Calculated properties

According to TASK, substitutional carbon (C_O) with additional hydrogen near the a-HfO2/a-InGaZnO4 heterointerface (z = 3.1 Å into amorphous InGaZnO4, with z = 0 at interface 1) (remark: one site in one model; one charge is only metastable; the glass itself may hold the carrier; the passivant doesn't stay bonded at the defect; includes a wider rearrangement of the stack; its depth differs with its charge; the same calculation in HSE06 missed its lab check) has a thermodynamic charge-state transition energy (+3/+2) measured from the valence band top of amorphous InGaZnO4 of 3.09 eV.

According to HISS, substitutional carbon (C_O) with additional hydrogen near the a-SiO2/a-InGaZnO4 heterointerface (z = 2.2 Å into amorphous InGaZnO4, with z = 0 at interface 2) (remark: one site in one model; one charge is only metastable; the glass itself may hold the carrier; includes a wider rearrangement of the stack; the same calculation in HSE06 missed its lab check) has a thermodynamic charge-state transition energy (+1/0) measured from the valence band top of amorphous InGaZnO4 of 3.71 eV.